First-principles data

O vacancy binding two H atoms in amorphous In-Ga-Zn-O (In:Ga:Zn = 4:2:3)
functional: DD-PBE0
remark: a learned potential made the glass; not checked against measurements; in r2SCAN it would probably ionise first at some sites
σ(Ea,min) over sites for a single metal-to-metal H hop, q = 0: 0.42 eV

interstitial H in amorphous InGaZnO4 (cooled at 3 K/ps)
functional: DD-PBE0
remark: a learned potential made the glass; not checked against measurements; only 11 of 32 sites gave a value; in r2SCAN it would probably ionise first at some sites; a larger cell would probably lower r2SCAN's barrier at most sites
σ of the lowest single-hop energy barrier over sites, metal-bound H → hydroxyl, charge -1: 0.48 eV